First-principles data

| Formula | Space group | Case | Method | Remark | Result |
|---|---|---|---|---|---|
| zinc blende silicon carbide | - | Si monovacancy (VSi) | HSE06 | v_Si can rearrange into a lower defect | total magnetic moment in charge state -1 3 μB |
| C$_{28}$H$_{28}$CuN$_{14}$ | P-1, No. 2 | (111)-oriented surface, top layer H, then N (out of C$_{2}$HN$_{2}$), C, H (out of CH), C, HN$_{2}$, C (out of CH), CHN, H, H, H, C$_{2}$HN (out of C$_{2}$HN$_{2}$), CH, CH$_{3}$ and C$_{2}$H$_{2}$ | r2SCAN+rVV10 | - | calculated surface electronic gap 1.20 eV |
| LiClO$_{4}$·3H$_{2}$O | P6$_{3}$mc, No. 186 | (10-10)-oriented surface, top layer 2 O, then ClOH$_{2}$, from the bulk band edges | HSE06 | - | EA 1.39 eV |
| Co(BF$_{4}$)F | C2/c, No. 15 | (001)-oriented surface, top layer half a plane of Co, then F, from the bulk band edges | r2SCAN+U | - | E$_{vac}$ − E$_{VBM}$ 7.93 eV |